| compound | symmetry | case | functional | remark | result | measured |
|---|---|---|---|---|---|---|
| MnPtGe | P-6m2 | (11-20) face, 8.5 Å slab | HSE06 hybrid DFT | doubtful | work function Φ 4.57 eV | - |
| Na3HoCl6 | P21/c | - | HLE17 | - | magnetic moment per atom 0.40 μ_B/atom | - |
| VO2 | Cmcm | (110) surface, 14.0 Å film | HSE06 hybrid DFT | - | calculated energy band gap 1.46 eV | bulk VO2 (phase not stated): band gap = 0.6 eV (approximate value) |
| Hf2ZnC | - | thin (10-10)-oriented layer, ~8 Å thick, indexed on the ordered crystal's axes, outermost Zn replaced by Sn | DFT-LDA | - | work function Φ 3.89 eV | - |
| InB2P2As | P3m1 | (11-20) face, 3.5 Å slab | SCAN+rVV10 | doubtful: it includes the strain energy of another functional's geometry | surface energy γ 0.49 J m-2 | - |
| RhPd | - | thin (0001)-oriented layer, film thickness ca. 9 Å, {0001} surface in the underlying hexagonal setting, Ni substitution at the outermost Pd positions | rVV10 | doubtful | work function Φ 5.14 eV | - |
| Y2IrNi | Amm2 | (010) face, 5.8 Å slab | r2SCAN+rVV10 | - | work function Φ 3.78 eV | - |
| Ga2Al3N2P3 | P1 | neutral Ga-on-Al antisite (site 2 of 3), 30-atom cell, from the pure elements | HSE06 hybrid DFT | doubtful: it includes the strain energy of another functional's geometry | E_f 0.80 eV | - |
| HfZr2Ti5N4 | Pmm2 | phosphorus atom occupying a nitrogen lattice site (next to 1 Hf and 5 Ti), 1 out of 12 | OFR2 | doubtful: it includes the strain energy of another functional's geometry | substitution energy E_sub 2.49 eV | - |
| TiMo8 | C2/m | (100) face, 12.0 Å slab | r2SCAN+SOC | doubtful: it includes the strain energy of another functional's geometry | surface energy γ 3.24 J m-2 | - |
| HfTi2O6 | Cm | neutral titanium monovacancy (site 2 of 2), supercell of 36 atoms | DD-RSH-CAM | - | calculated HOMO-LUMO energy gap ΔEHL 3.128 eV; total spin moment ms of the cell 4 μB; maximum spin magnetic moment on a single atom 0.849 μB | - |
| CoNi3Cu4 | P4mm | cadmium atom occupying a copper lattice site (site 2 of 3), 1 out of 16 | PET-OMat-S (machine-learned potential) | - | substitution energy E_sub 0.51 eV | - |
| K4RhO5 | I4 | neutral oxygen monovacancy (site 1 of 2), vs. pure elements, 30 atoms/cell | HSE06 hybrid DFT | doubtful: it includes the strain energy of another functional's geometry | E_f 0.21 eV | - |
| In2MnZr2S6 | C2/m | - | r2SCAN meta-GGA | not the ground state | calculated energy band gap 0.56 eV | - |
| PtAu | Pmmn | - | SG4 | - | average volume per atom 15.9 Å³ per atom | - |
| BaCu | R-3m | neutral O interstitial, 28-atom cell | DFT (PBEsol) | doubtful: the average over energy may be far from the value at the Fermi level itself, and can even change the other way | D(E) averaged from about 0.4 eV below to about 0.4 eV above EF 0.708 states/eV per atom | - |